Simulation summary

Task: estimate the PBE result for LiNiRhF6 (P42nm).
Answer: maximum atomic magnetic moment μ_max 1.62 μB, net magnetization 0.00 T and energy of the lowest non-ferromagnetic order relative to the ferromagnetic state -3 meV per magnetic atom

Task: estimate the r²SCAN result for Na4Mn3H2S6 (Cm).
Answer: maximum atomic magnetic moment μ_max 4.08 μB, net magnetization 0.18 T and energy of the lowest non-ferromagnetic order relative to the ferromagnetic state -366 meV per magnetic atom

Task: estimate the r²SCAN result for Co3Ge2In (P6/mmm).
Answer: calculated density 8.43 g/cm3, energy above the lowest-energy combination of other phases 21 meV atom⁻¹, E_coh 4.11 eV atom⁻¹ and DOS at the Fermi level 0.61 per eV per atom

Task: estimate the r²SCAN result for BrCrCu6O8 (Fm-3m).
Answer: formation energy -0.99 eV atom⁻¹

Task: estimate the r²SCAN result for Be5ZnZr3 (Cm).
Answer: calculated density 4.98 g/cm3, energy above the lowest-energy combination of other phases 46 meV atom⁻¹, E_coh 4.37 eV atom⁻¹ and DOS at the Fermi level 0.56 per eV per atom

Q: What does PBE give for GaGe2Ti5Y2 (I4/mmm)?
A: The theoretical VBM–CBM gap is 0.00 eV.

Q: What does HSE06 give for BaO4W (I4_1/amd)?
A: The theoretical VBM–CBM gap is 6.16 eV.

Task: estimate the DD-RSH-CAM with spin-orbit coupling result for chalcopyrite GaLiTe2.
Answer: theoretical VBM–CBM gap 2.68 eV
Experiment gives it a band gap of 2.41 eV (chalcopyrite, single crystal, 298 K).